Task: estimate the GGA-PBEsol result for RbBeCl3 in Cmc21.
Answer: electron effective mass 0.44 electron masses

Q: What does r2SCAN meta-GGA give for tetragonal vanadium nickel arsenide (VNi5As) in P4/mmm, no. 123?
A: The density of states within about 0.4 eV of the Fermi level is 0.756 states/eV per atom, the spin polarisation near the Fermi level is 42.87 % and the largest spin moment on one atom is 1.035 μB.

Q: What does HSE12s give for orthorhombic Mg-La compound MgLa2(001) in Cmcm, no. 63 (11.4 Å film)?
A: The calculated band gap is 0.00 eV.

Task: estimate the r2SCAN meta-GGA result for cubic Hf-Ta-Mn compound HfTaMn2 in Fm-3m, no. 225.
Answer: volume 14.8 Å³ per atom

Q: What does rMS-RPBEl give for a Tl atom occupying an Al lattice site in tetragonal V-Mo-Al compound V4MoAl in P4/mmm, no. 123 (1 in 4) (remark: doubtful: it includes the strain energy of another functional's geometry)?
A: The substitution energy is 1.54 eV.

Task: estimate the B3LYP result for an Ir atom occupying a Si lattice site (site 3 of 4) in 8H-silicon carbide in P6_3mc, no. 186 (12.5% Ir).
Answer: calculated gap between filled and empty levels 0.000 eV

Task: estimate the GGA-PBEsol result for the (100) surface of Y3PSb2 in I4/mmm (4.2 Å film).
Answer: calculated smallest direct gap 0.884 eV

Task: estimate the r2SCAN+rVV10 result for a neutral Ta antisite on the Ni site in tetragonal Ti-Ta-Ni-Al compound Ti2TaNi2Al5 in P4/mbm, no. 127 (40-atom cell, from the pure elements).
Answer: formation energy 2.85 eV

Q: What does r2SCAN meta-GGA give for a (100) slab of tetragonal calcium manganese ruthenium silicide (CaMnRuSi2) in I-4m2, no. 119 (6.0 Å film)?
A: The magnetic moment is 0.72 μB per atom.

Q: What does r2SCAN meta-GGA give for a Ru atom occupying a Nb lattice site in D022 niobium trialuminide (1 in 9)?
A: The density of states within about 0.4 eV of the Fermi level is 0.198 states/eV per atom.

Task: estimate the r2SCAN meta-GGA result for AgCuAl2S4 in I-42m.
Answer: volume 19.7 Å³ per atom

Task: estimate the SevenNet-l3i5 (machine-learned potential) result for skutterudite P12Ru4Y.
Answer: shear modulus (Hill average) 51.24 GPa, Young's modulus (Hill average) 139.3 GPa, elastic constant C11 238.0 GPa, elastic constant C12 129.2 GPa, elastic constant C44 49.23 GPa and Poisson's ratio (Hill average) 0.360

Task: estimate the HSE06 hybrid DFT result for the (110) surface of V4Mo4Cr in I4/mmm (12.8 Å film) (remark: doubtful: it includes the strain energy of another functional's geometry).
Answer: surface energy 2.89 J/m²

Task: estimate the GGA-PBEsol result for tetragonal Zr-Au-Ag compound Zr2AuAg(100) in I4/mmm, no. 139 (4.2 Å film).
Answer: surface energy 1.59 J/m²

Q: What does r2SCAN+rVV10 give for Ta2SnO6 in C2/m (remark: doubtful: it includes the strain energy of another functional's geometry)?
A: The formation energy is -2.70 eV per atom.

Q: What does r2SCAN+SOC give for the (11-20) surface of ZrAuGa in P63mc (8.7 Å film)?
A: The calculated band gap is 0.00 eV.

Q: What does PET-MAD-S 1.6 (machine-learned potential) give for Pd4Cu3In2 in C2/m?
A: The formation energy is -0.34 eV per atom.

Task: estimate the HSE06 hybrid DFT result for rhombohedral lithium lanthanum iron oxide (LiLa2FeO6) in R-3, no. 148 (remark: not the ground state).
Answer: calculated widest gap near the Fermi level 2.417 eV, calculated gap between filled and empty levels 2.417 eV and largest spin moment on one atom 2.793 μB

Q: What does vdW-DF3-opt2 give for the (010) surface of Sc7Rh2Se2 in Imm2 (7.0 Å film)?
A: The work function is 4.11 eV.

Task: estimate the DFT-LDA result for an Au atom occupying a Co lattice site in trigonal cobalt aluminum silicide (Co2AlSi2) in P-3m1, no. 164 (1 in 12).
Answer: density of states within about 0.4 eV of the Fermi level 0.263 states/eV per atom

Task: estimate the r2SCAN+D3(BJ) result for tetragonal Pd-Ag compound Pd4Ag5 in I4/mmm, no. 139.
Answer: formation energy -0.07 eV per atom

Q: What does r2SCAN meta-GGA give for a (110) thin film of yttrium telluride (Y5Te) (about 13 Å thick, with Sc for the outermost Y)?
A: The work function is 2.92 eV.

Task: estimate the SevenNet-0+D3(BJ) (machine-learned potential) result for tetragonal Ti-Pd-In-Bi compound Ti2Pd2InBi(110) in I-42d, no. 122 (4.4 Å film).
Answer: surface energy 1.27 J/m²

Q: What does mBEEF give for a neutral La monovacancy in rhombohedral lanthanum zinc chromium oxide (La2ZnCrO6) in R-3, no. 148 (40-atom cell, from the pure elements) (remark: doubtful: it includes the strain energy of another functional's geometry)?
A: The formation energy is 9.90 eV.

Task: estimate the r2SCAN meta-GGA result for triclinic Ag-Cu-In compound AgCu3In(001) in P-1, no. 2 (18.2 Å film) (remark: doubtful: it includes the strain energy of another functional's geometry).
Answer: surface energy 1.00 J/m²

Task: estimate the HSE06 hybrid DFT result for hexagonal Nb-Co-Al compound Nb2Co3Al in P6_3/mmc, no. 194.
Answer: formation energy 0.06 eV per atom

Task: estimate the vdW-DF-cx result for tetragonal Sc-Hf-Ir compound ScHfIr2 in P4/mmm, no. 123.
Answer: density of states within about 0.2 eV of the Fermi level 0.497 states/eV per atom and mean Fermi velocity 4.934 10⁵ m/s

Q: What does MS-PBEl give for a neutral Xe interstitial defect in cubic yttrium iron silicide (Y3Fe4Si4) in I-43m, no. 217 (33-atom cell, from the pure elements) (remark: doubtful: it includes the strain energy of another functional's geometry)?
A: The formation energy is 9.39 eV.

Task: estimate the GGA-PBEsol result for a neutral Ba monovacancy in tetragonal Ag4As3Ba2Sb in P-4m2, no. 115 (30-atom cell, from the pure elements).
Answer: formation energy 4.14 eV

Q: What does r2SCAN+D3(BJ) give for a neutral S monovacancy in Janus SSeSn (27-atom cell, from the pure elements) (remark: doubtful: it includes the strain energy of another functional's geometry)?
A: The formation energy is 2.07 eV.

Task: estimate the GGA-PBEsol result for monoclinic Nb-Au compound Nb4Au(001) in C2/m, no. 12 (5.4 Å film).
Answer: work function 3.87 eV

Task: estimate the HSE06 hybrid DFT result for cubic Cu3PSe4 (copper selenophosphate) in P-43m, no. 215.
Answer: density of states within about 0.4 eV of the Fermi level 0.155 states/eV per atom